Computed values

We ran MS-B86bl on the (100) surface of SrMgAg5 in I-4m2 (3.6 Å film) and found that its theoretical electronic band gap is 0.00 eV.